{"compound": "Ta5Mo", "space_group": "Cmmm", "method": "EAM (force field)", "bulk elastic modulus [GPa]": 202}
{"compound": "cesium indium chloride (Cs₂InCl₅)", "space_group": "I4mm", "method": "PET-OMat-S+D3(BJ) (machine-learned potential)", "bulk elastic modulus [GPa]": 11}
{"compound": "intermetallic FeGa₂Al₆", "space_group": "P6̄2m", "method": "SevenNet-l3i5 (machine-learned potential)", "bulk elastic modulus [GPa]": 72}
{"compound": "intermetallic Ni₄Cu", "space_group": "C2/m", "method": "r2SCAN meta-GGA", "bulk elastic modulus [GPa]": 205}
{"compound": "hafnium zirconium cobalt antimonide (Hf₃Zr₃CoSb₂)", "space_group": "P6̄2m", "method": "HSE06 hybrid DFT", "bulk elastic modulus [GPa]": 131}
{"compound": "Sn₂Ge₆Se₃STe₄", "space_group": "Pm", "method": "PET-OMat-S (machine-learned potential)", "bulk elastic modulus [GPa]": 30}
{"compound": "CsKCdPbO4", "space_group": "P2/m", "method": "DFT (PBEsol)", "bulk elastic modulus [GPa]": 78}
{"compound": "Hf₂TiSiGe", "space_group": "Pmc2₁", "method": "DFT (PBEsol)", "bulk elastic modulus [GPa]": 149}